Relaxed structures from a DFT study of Mg on Ga's site next to Si on Ga's site in GaP (F-43m)

They can include metastable forms, forms that only their symmetry keeps from distorting, and reference structures, such as a clean host or a free molecule. Many lattices were held, and may come from another functional. Learned potentials proposed many of the starting structures, and made any amorphous part.

A supercell with the defect (30 Ga, 1 Mg, 32 P and 1 Si atoms), relaxed in r2SCAN:
64
Lattice="0 0 10.9039 0 10.9039 0 -10.9039 0 0" pbc="T T T"
Ga -8.172 2.724 0.002
Mg -2.716 2.722 0.004
Ga -10.901 5.432 0.022
Ga -5.467 10.898 0.029
P -1.365 9.538 1.349
P -4.148 1.313 1.413
P -9.545 1.364 1.362
P -6.794 4.089 1.352
P -1.315 4.14 1.42
P -9.539 6.827 1.352
P -4.086 6.812 1.375
P -6.833 9.526 1.365
Ga -8.185 0.005 2.721
Ga -5.467 2.697 2.732
Ga -10.895 2.75 2.733
Ga -8.176 5.448 2.719
Ga -2.699 5.461 2.734
Ga -5.454 8.182 2.726
Ga -0.002 8.188 2.714
Ga -2.751 10.899 2.731
P -6.833 1.361 4.104
P -1.366 1.377 4.092
P -9.535 4.091 4.113
P -4.09 4.089 4.074
P -6.804 6.813 4.098
P -1.359 6.832 4.094
P -9.542 9.543 4.087
P -4.088 9.519 4.111
Ga -5.454 0 5.448
Ga -0.002 0.011 5.442
Ga -5.448 5.426 5.448
Ga -8.177 8.183 5.447
Ga -2.702 8.18 5.45
Ga -8.181 2.727 5.452
Ga -2.755 2.73 5.451
Ga -0.004 5.477 5.453
P -9.539 1.374 6.803
P -4.086 1.351 6.818
P -6.828 4.09 6.806
P -9.532 6.814 6.816
P -4.042 6.789 6.841
P -6.804 9.532 6.816
P -1.359 9.535 6.797
P -1.406 4.133 6.861
Ga -5.448 2.749 8.143
Ga -8.176 0.007 8.182
Ga -10.901 2.704 8.197
Ga -8.179 5.448 8.181
Si -2.749 5.466 8.164
Ga -5.448 8.182 8.204
Ga -0.004 8.177 8.153
Ga -2.698 10.896 8.169
P -4.086 4.193 9.437
P -1.315 1.306 9.489
P -6.794 1.374 9.541
P -9.539 4.087 9.543
P -6.828 6.824 9.54
P -1.406 6.769 9.497
P -9.535 9.517 9.539
P -4.09 9.556 9.541
Ga -5.448 5.487 10.881
Ga -8.181 8.178 10.903
Ga -2.755 8.179 10.9
Ga -10.895 10.897 10.879

A supercell with the defect (30 Ga, 1 Mg, 32 P and 1 Si atoms), relaxed in HSE06:
64
Lattice="0 0 10.9039 0 10.9039 0 -10.9039 0 0" pbc="T T T"
Ga -8.172 2.724 0.002
Mg -2.714 2.723 0.003
Ga -10.902 5.432 0.019
Ga -8.181 8.178 -0.001
Ga -5.465 10.898 0.027
P -1.365 9.537 1.349
P -4.146 1.315 1.411
P -9.545 1.364 1.362
P -6.794 4.09 1.351
P -1.316 4.14 1.419
P -9.541 6.826 1.35
P -4.086 6.812 1.374
P -6.832 9.527 1.364
Ga -8.183 0.004 2.722
Ga -10.896 2.749 2.733
Ga -5.465 2.698 2.732
Ga -8.176 5.448 2.72
Ga -2.7 5.46 2.734
Ga -5.453 8.182 2.725
Ga -0.001 8.186 2.716
Ga -2.749 10.899 2.731
P -6.832 1.361 4.103
P -1.365 1.377 4.093
P -9.537 4.092 4.112
P -4.09 4.089 4.075
P -6.804 6.814 4.097
P -1.36 6.832 4.094
P -9.542 9.543 4.087
P -4.088 9.519 4.11
Ga -5.453 0 5.448
Ga -0.001 0.01 5.444
Ga -5.448 5.426 5.45
Ga -8.176 8.182 5.447
Ga -8.181 2.727 5.452
Ga -2.754 2.73 5.452
Ga -0.004 5.477 5.454
Ga -2.703 8.179 5.451
P -9.541 1.376 6.804
P -4.086 1.352 6.817
P -6.828 4.09 6.806
P -9.532 6.814 6.816
P -4.041 6.787 6.843
P -6.804 9.532 6.816
P -1.359 9.536 6.798
P -1.41 4.137 6.863
Ga -5.447 2.749 8.144
Ga -8.176 0.006 8.182
Ga -10.902 2.706 8.198
Ga -8.179 5.448 8.182
Si -2.749 5.467 8.163
Ga -5.448 8.18 8.205
Ga -0.004 8.176 8.153
Ga -2.7 10.896 8.17
P -4.083 4.194 9.435
P -1.316 1.307 9.49
P -6.794 1.375 9.54
P -9.54 4.087 9.542
P -6.828 6.824 9.54
P -1.41 6.767 9.493
P -9.537 9.517 9.538
P -4.09 9.555 9.54
Ga -5.447 5.485 10.881
Ga -2.753 8.178 10.9
Ga -10.895 10.897 10.881

A supercell with the defect (30 Ga, 1 Mg, 32 P and 1 Si atoms), relaxed in PBEsol:
64
Lattice="0 0 10.9039 0 10.9039 0 -10.9039 0 0" pbc="T T T"
Ga -8.172 2.724 0.002
Mg -2.715 2.72 0.006
Ga -10.899 5.434 0.021
Ga -5.468 10.895 0.027
P -1.365 9.539 1.349
P -4.152 1.31 1.416
P -9.545 1.365 1.361
P -6.794 4.089 1.352
P -1.314 4.144 1.423
P -9.539 6.828 1.351
P -4.085 6.812 1.375
P -6.834 9.526 1.364
Ga -8.185 0.005 2.721
Ga -5.468 2.699 2.735
Ga -10.894 2.75 2.734
Ga -8.177 5.448 2.719
Ga -2.7 5.463 2.736
Ga -5.454 8.183 2.725
Ga -0.002 8.188 2.715
Ga -2.749 10.897 2.732
P -6.834 1.362 4.104
P -1.365 1.377 4.091
P -9.535 4.091 4.113
P -4.09 4.089 4.074
P -6.804 6.814 4.096
P -1.359 6.833 4.095
P -9.542 9.544 4.086
P -4.088 9.52 4.11
Ga -5.454 0.001 5.447
Ga -0.002 0.011 5.442
Ga -5.448 5.426 5.449
Ga -8.177 8.183 5.446
Ga -2.704 8.18 5.45
Ga -8.181 2.728 5.452
Ga -2.753 2.73 5.451
Ga -0.004 5.477 5.454
P -9.539 1.374 6.802
P -4.085 1.351 6.818
P -6.828 4.09 6.806
P -9.529 6.813 6.817
P -4.045 6.792 6.838
P -6.804 9.533 6.816
P -1.359 9.535 6.796
P -1.402 4.13 6.859
Ga -5.45 2.748 8.142
Ga -8.177 0.007 8.182
Ga -10.899 2.704 8.195
Ga -8.178 5.447 8.182
Si -2.75 5.466 8.164
Ga -5.448 8.181 8.204
Ga -0.004 8.176 8.152
Ga -2.7 10.893 8.167
P -4.093 4.19 9.44
P -1.314 1.303 9.486
P -6.794 1.374 9.54
P -9.539 4.086 9.543
P -6.828 6.824 9.54
P -1.402 6.771 9.5
P -9.535 9.517 9.539
P -4.09 9.556 9.541
Ga -5.45 5.488 10.882
Ga -8.181 8.178 10.902
Ga -2.753 8.178 10.899
Ga -10.894 10.896 10.879

A supercell with the defect (30 Ga, 1 Mg, 32 P and 1 Si atoms), relaxed in RPBE:
64
Lattice="0 0 10.9039 0 10.9039 0 -10.9039 0 0" pbc="T T T"
Ga -8.172 2.724 0.002
Mg -2.717 2.724 0.002
Ga 0 5.433 0.019
Ga -5.465 10.899 0.028
P -1.365 9.538 1.348
P -4.141 1.32 1.406
P -9.546 1.364 1.362
P -6.793 4.089 1.352
P -1.322 4.135 1.413
P -9.541 6.826 1.351
P -4.085 6.811 1.376
P -6.832 9.527 1.365
Ga -8.184 0.005 2.721
Ga -5.465 2.698 2.731
Ga -10.897 2.75 2.731
Ga -8.177 5.448 2.719
Ga -2.7 5.459 2.733
Ga -5.454 8.182 2.725
Ga -0.002 8.188 2.715
Ga -2.748 10.9 2.73
P -6.832 1.361 4.102
P -1.365 1.378 4.092
P -9.537 4.092 4.112
P -4.09 4.089 4.074
P -6.804 6.813 4.098
P -1.359 6.832 4.093
P -9.542 9.543 4.087
P -4.088 9.52 4.11
Ga -5.454 0.001 5.448
Ga -0.002 0.011 5.442
Ga -8.177 8.183 5.447
Ga -8.181 2.727 5.451
Ga -2.753 2.731 5.453
Ga -5.447 5.426 5.45
Ga -0.005 5.477 5.454
Ga -2.705 8.178 5.452
P -9.541 1.375 6.804
P -4.085 1.35 6.819
P -6.827 4.089 6.807
P -9.529 6.813 6.817
P -4.04 6.785 6.845
P -6.804 9.532 6.817
P -1.359 9.536 6.798
P -1.408 4.136 6.863
Ga -5.446 2.749 8.145
Ga -8.177 0.007 8.182
Ga 0 2.707 8.197
Ga -8.178 5.447 8.182
Si -2.747 5.465 8.165
Ga -5.447 8.179 8.204
Ga -0.005 8.175 8.153
Ga -2.7 10.897 8.171
P -4.078 4.189 9.44
P -1.322 1.313 9.495
P -6.793 1.374 9.541
P -9.54 4.087 9.543
P -6.827 6.822 9.541
P -1.408 6.766 9.494
P -9.537 9.518 9.538
P -4.09 9.556 9.541
Ga -5.446 5.484 10.881
Ga -8.181 8.178 10.902
Ga -2.753 8.177 10.899
Ga -10.897 10.899 10.88
